Task: estimate the HISS result for trigonal magnesium beryllium scandium nitride Mg₃Be₁₂Sc₂N₁₂ in P3̄1m.
Answer: band gap calculated with HISS 3.84 eV

Task: estimate the the study of a defect (r2SCAN, against HSE06's band edges, with one trapped carrier's self-interaction removed) result for a Cu interstitial (Cuᵢ) in hexagonal AlSi₂C₂N in P6₃mc.
Answer: formation energy of the defect with the Fermi level at mid-gap, under growth conditions that favour it 4.71 eV and Cu_i formation energy (EF at midgap, elemental Cu reference) 4.71 eV